Simulation summary

According to DD-RSH-CAM, interstitial K in beta-Ga2O3 (C2/m) has a charge-state transition level (+/0) referenced to the VBM of 5.70 eV and a charge-state transition level (+/0) under the CBM of 0.03 eV.

At the r2SCAN+rVV10 level, the (01-12) surface of La3ZnN (R-3c) (ending in LaZn over La and, on the other side, ending in La over N) shows an averaged surface energy E<sub>surf</sub> of 0.99 J m⁻² and an average tensile surface stress (τ<sub>11</sub> + τ<sub>22</sub>)/2 of 1.0 N/m.